Calculated properties

DFT (PBEsol) gives Cs2LaLuS4 (space group P-3m1, trigonal) a computed maximum gap around the Fermi energy of 2.095 eV and a computed E_LUMO − E_HOMO of 2.095 eV.